Computed values

1. SrBa₄B₃N₆ (space group Im3̄m, No. 229), neutral V_Ba, 28-atom supercell, elemental reference states: SCAN+rVV10 (remark: doubtful: it includes the strain energy of another functional's geometry) defect formation enthalpy ΔHf -0.12 eV